Simulation summary

Calculations on F on O's site in amorphous InGaZnO4 (at an O site originally bonded to Ga at 1.83 Å, Zn at 1.93 Å, Zn at 1.96 Å) with r2SCAN meta-GGA (remark: a learned potential made the glass; not checked against measurements; one site in one model; includes a lasting rearrangement of the glass) yield a reaction energy for filling the oxygen vacancy with ½F2 (charge state 0 → +1, Fermi level at the CBM, negative if favorable) of -5.09 eV and a reaction energy for filling the oxygen vacancy with ½F2 (charge state +2 → +1, Fermi level at the CBM, negative if favorable) of -4.12 eV.